Computed values

We ran HSE06 defect energies in mass action on 4H-SiC:Al ([Al] = 10^20.35 cm⁻³, growth temperature 2200 °C, anion share 1) (remark: in holes, at the solubility limit) and found that its log₁₀(doping limit/cm⁻³) is 19.38.